We ran PBE0-D3(BJ)//ωB97X-D3(BJ) on the gas-phase protolysis Rh(Me-amd)(CO)2 + HCOOH → Rh(HCOO)(CO)2 + HMe-amd (HMe-amd: N,N'-dimethylacetamidine, Me-amd: N,N'-dimethylacetamidinate) (remark: the same calculation in ωB97M-V missed its lab check on activation energies; the saddle lies below the separated products) and found that its enthalpic barrier at 298 K from infinitely separated reactants along the singlet reaction path is -1.0 kJ mol⁻¹.

We ran ωB97M-V//ωB97X-D3(BJ) on the gas-phase silylation reaction SiH2I2 + SiH4 → SiH3SiH2I + HI (remark: not checked against measurements) and found that its enthalpic barrier at 298 K from infinitely separated reactants along the singlet reaction path is 206.3 kJ mol⁻¹.

We ran RPBE//PBE0-D3(BJ) on the gas-phase reaction Al(N(CH3)2)2I → AlH(N(CH3)2)I + CH3NCH2 (remark: the same calculation in ωB97M-V missed its lab check on main-group barriers) and found that its enthalpy of activation at 298 K for a single step is 150.2 kJ mol⁻¹.

We ran PBE0-D3(BJ)//ωB97X-D3(BJ) on the ligand-exchange pathway from WCl6 + Si2H6 to WHCl5 + SiH3SiH2Cl in the gas phase (remark: not checked against measurements; part of the path wasn't followed, so the barrier may be higher) and found that its enthalpic barrier at 298 K from infinitely separated reactants along the singlet reaction path is 79.9 kJ mol⁻¹.

When the gas-phase silylation Cu(hfac)(vtms) + SiH4 → Cu(SiH3)(vtms) + Hhfac (Hhfac: hexafluoroacetylacetone (enol), hfac: hexafluoroacetylacetonate, vtms: vinyltrimethylsilane, SiC5H12) is calculated with PBE0-D3(BJ)//ωB97X-D3(BJ) (remark: not checked against measurements; the saddle lies below the separated products), the enthalpic barrier at 298 K from infinitely separated reactants along the singlet reaction path is 116.0 kJ mol⁻¹.

When the gas-phase silylation Cu(iPr-amd) + SiH4 → Cu(SiH3) + HiPr-amd (HiPr-amd: N,N'-diisopropylacetamidine, iPr-amd: N,N'-diisopropylacetamidinate) is calculated with PW6B95-D3(BJ)//ωB97X-D3(BJ) (remark: not checked against measurements), the enthalpic barrier at 298 K from infinitely separated reactants along the singlet reaction path is -8.8 kJ mol⁻¹.

We ran PW6B95-D3(BJ)//ωB97X-D3(BJ) on the gas-phase oxidative addition Ir(EtCp) + CH3OH → IrH(CH3O)(EtCp) (remark: the same calculation in ωB97M-V missed its lab check on activation energies; strong spin-orbit coupling is left out) and found that its H(TS) − H(separated reactants) at 298 K on the triplet (S = 1) surface is -35.1 kJ mol⁻¹.

When the gas-phase reaction Ru(Me-amd)2(CO)2 → RuH(Me-amd)(CO)2 + CH3NC(CH3)NCH2 (Me-amd: N,N'-dimethylacetamidinate) is calculated with r2SCAN-D4//PBE0-D3(BJ) (remark: the same calculation in ωB97M-V missed its lab check on main-group barriers; the saddle lies below the separated products; a bond opens before this saddle, over an unknown barrier), the enthalpy of activation at 298 K for a single step is 113.9 kJ mol⁻¹.

When the gas-phase silylation Ni(acac)2 + Si2H6 → Ni(SiH3)(acac) + SiH3OC(CH3)(CHC(CH3)(O)) (acac: acetylacetonate) is calculated with PW6B95-D3(BJ)//ωB97X-D3(BJ) (remark: not checked against measurements; the saddle lies below the separated products; a ground state's spin is unsure), the H(TS) − H(separated reactants) at 298 K on the triplet (S = 1) surface is 80.0 kJ mol⁻¹.

We ran PBE0-D3(BJ) on the gas-phase reaction La(OEt)3 + H2O → La(OH)(OEt)2 + EtOH (remark: not checked against measurements; the saddle lies below the separated products; the reactants first form a complex; the barrier from the reactants' complex may be much higher) and found that its one-step activation enthalpy at 298 K relative to the separated reactants is -64.9 kJ mol⁻¹ and its ΔS^‡ of the elementary step at 298 K and 1 bar, vs. separated reactants is -157 J/(mol K).

We ran ωB97M-V//ωB97X-D3(BJ) on WCl5 + HN(CH3)2 → W(N(CH3)2)Cl4 + HCl (protonolysis, gas phase) (remark: this method missed its lab check on activation energies; strong spin-orbit coupling is left out) and found that its doublet TS enthalpy relative to isolated reactants (T = 298 K) is 13.1 kJ mol⁻¹.

When the gas-phase ligand exchange Si(CH3)3(N(CH3)2) + SiH3N(CH3)2 → Si(CH3)2(N(CH3)2)2 + SiH3CH3 is calculated with PW6B95-D3(BJ)//ωB97X-D3(BJ) (remark: not checked against measurements), the enthalpic barrier at 298 K from infinitely separated reactants along the singlet reaction path is 194.1 kJ mol⁻¹.

When the gas-phase reaction SiF3(NiPr2) → SiHF3 + iPrN=CMe2 is calculated with ωB97M(2)//PBE0-D3(BJ) (remark: not checked against measurements), the ΔH‡ (298 K), one step is 278.2 kJ mol⁻¹.

When the gas-phase reaction AlH2Br → AlH + HBr is calculated with ωB97M-V//PBE0-D3(BJ) (remark: not checked against measurements), the ΔH‡ (298 K), one step is 282.7 kJ mol⁻¹, the ΔG^‡ for one step at 298 K, 1 bar is 279 kJ mol⁻¹, the ΔG^‡ for one step at 500 K, 1 bar is 277 kJ mol⁻¹ and the ΔG^‡ for one step at 700 K, 1 bar is 275 kJ mol⁻¹.

We ran RPBE//PBE0-D3(BJ) on the gas-phase reaction AlH2(CH3) → AlH(CH2) + H2 (remark: the same calculation in ωB97M-V missed its lab check on main-group barriers) and found that its enthalpy of activation at 298 K for a single step is 261.0 kJ mol⁻¹.

We ran r2SCAN-D4//ωB97M-V on the gas-phase reaction Sc(NEtMe)3 + H2O → Sc(NEtMe)2(OH) + HNEtMe (remark: not checked against measurements; the saddle lies below the separated products; the reactants first form a complex; the barrier from the reactants' complex may be much higher) and found that its one-step activation enthalpy at 298 K relative to the separated reactants is -94.2 kJ mol⁻¹.

We ran ωB97M-V//PBE0-D3(BJ) on the gas-phase reaction SeH(OiPr) → Se + iPrOH (remark: not checked against measurements; the products need a change of spin) and found that its ΔH‡ (298 K), one step is 165.7 kJ mol⁻¹, its ΔG^‡ for one step at 298 K, 1 bar is 167 kJ mol⁻¹, its ΔG^‡ for one step at 500 K, 1 bar is 167 kJ mol⁻¹ and its ΔG^‡ for one step at 700 K, 1 bar is 168 kJ mol⁻¹.

We ran ωB97M-V//PBE0-D3(BJ) on the gas-phase reaction SeH(OEt) → SeH(OH) + C2H4 (remark: not checked against measurements) and found that its ΔH‡ (298 K), one step is 247.6 kJ mol⁻¹, its ΔG^‡ for one step at 298 K, 1 bar is 247 kJ mol⁻¹, its ΔG^‡ for one step at 500 K, 1 bar is 246 kJ mol⁻¹ and its ΔG^‡ for one step at 700 K, 1 bar is 244 kJ mol⁻¹.

When the gas-phase reaction P(NEt2)3 + NH3 → P(NH2)(NEt2)2 + HNEt2 is calculated with PBE0-D3(BJ) (remark: not checked against measurements; the barrier from the reactants' complex may be much higher), the one-step activation enthalpy at 298 K relative to the separated reactants is 205.7 kJ mol⁻¹ and the ΔS^‡ of the elementary step at 298 K and 1 bar, vs. separated reactants is -171 J/(mol K).

When the ligand-exchange pathway from TiI4 + SiH(CH3)3 to TiHI3 + SiI(CH3)3 in the gas phase is calculated with PBE0-D3(BJ)//ωB97X-D3(BJ) (remark: not checked against measurements), the enthalpic barrier at 298 K from infinitely separated reactants along the singlet reaction path is 73.6 kJ mol⁻¹.

When the ligand-exchange pathway from ZrCl4 + SiH2Cl2 to ZrHCl3 + SiHCl3 in the gas phase is calculated with CCSD(T)//ωB97X-D3(BJ) (remark: not checked against measurements; the saddle lies below the separated products; a lower saddle may exist; its basis overbinds saddles with such heavy atoms, so the barrier is probably too low), the enthalpic barrier at 298 K from infinitely separated reactants along the singlet reaction path is 98.6 kJ mol⁻¹.

We ran r2SCAN-D4//ωB97X-D3(BJ) on the gas-phase reaction SiCl3(CH2CH2CH3) + Si(CH3)(OSiH3)3 → SiCl2(CH3)(CH2CH2CH3) + SiCl(OSiH3)3 (second reactant: a molecular model of a methyl; surface modeled: a low-k organosilicate) (remark: not checked against measurements) and found that its enthalpic barrier at 298 K from infinitely separated reactants along the singlet reaction path is 265.7 kJ mol⁻¹.

When the gas-phase silylation reaction Ti(CH3)Cl3 + SiH4 → Ti(SiH3)Cl3 + CH4 is calculated with PW6B95-D3(BJ)//ωB97X-D3(BJ) (remark: not checked against measurements), the enthalpic barrier at 298 K from infinitely separated reactants along the singlet reaction path is 112.8 kJ mol⁻¹.

When the gas-phase reaction AsMe3 + H2O → AsMe2(OH) + CH4 is calculated with CCSD(T)//PBE0-D3(BJ) (remark: not checked against measurements; the barrier from the reactants' complex may be much higher), the one-step activation enthalpy at 298 K relative to the separated reactants is 261.7 kJ mol⁻¹.

When the gas-phase reaction Ti(NMe2)3(O2CH) → TiH(NMe2)3 + CO2 is calculated with CCSD(T)//PBE0-D3(BJ) (remark: not checked against measurements), the ΔH‡ (298 K), one step is 181.8 kJ mol⁻¹.

When the gas-phase reaction CuCl + CH3 → Cu + CH3Cl is calculated with ωB97M-V//ωB97X-D3(BJ) (remark: this method missed its lab check on activation energies), the doublet TS enthalpy relative to isolated reactants (T = 298 K) is 57.1 kJ mol⁻¹.

When the gas-phase reaction WF6 + SiH(OSiH3)3 → W(Si(OSiH3)3)F5 + HF (second reactant: a molecular model of a hydride; surface modeled: silica) is calculated with PW6B95-D3(BJ)//ωB97X-D3(BJ) (remark: not checked against measurements), the enthalpic barrier at 298 K from infinitely separated reactants along the singlet reaction path is 200.3 kJ mol⁻¹.

When the gas-phase reaction MoO2Br2 + SiH3NHSiH3 → MoO(N(SiH3)2)(OH)Br2 (second reactant: a molecular model of an imide bridge; surface modeled: silicon nitride) is calculated with PBE0-D3(BJ)//ωB97X-D3(BJ) (remark: not checked against measurements), the enthalpic barrier at 298 K from infinitely separated reactants along the singlet reaction path is 84.5 kJ mol⁻¹.

We ran PBE0-D3(BJ)//ωB97X-D3(BJ) on the gas-phase reaction HF + SiH(NH2)3 → H2 + SiF(NH2)3 (second reactant: a molecular model of a hydride on nitride; surface modeled: silicon nitride) (remark: not checked against measurements) and found that its enthalpic barrier at 298 K from infinitely separated reactants along the singlet reaction path is 71.7 kJ mol⁻¹.

We ran ωB97M(2)//PBE0-D3(BJ) on the gas-phase reaction Ir(EtCp)(cod) + HF → IrF(cod) + EtCpH (cod: 1,5-cyclooctadiene) (remark: not checked against measurements; the saddle lies below the separated products; the barrier from the reactants' complex may be much higher) and found that its one-step activation enthalpy at 298 K relative to the separated reactants is 116.9 kJ mol⁻¹.

When the gas-phase reaction Nb((CH3)3CN)(N(CH3)2)3 → Nb((CH3)3CN)(CH3NCH2)(N(CH3)2) + HN(CH3)2 is calculated with optB88-vdW//PBE0-D3(BJ) (remark: the same calculation in ωB97M-V missed its lab check on main-group barriers; the saddle lies below the separated products), the enthalpy of activation at 298 K for a single step is 138.1 kJ mol⁻¹.

We ran r2SCAN-D4//ωB97X-D3(BJ) on the ligand-exchange pathway from MoCl5 + SiH2I2 to MoCl4I + SiH2ClI in the gas phase (remark: not checked against measurements) and found that its doublet TS enthalpy relative to isolated reactants (T = 298 K) is 59.1 kJ mol⁻¹.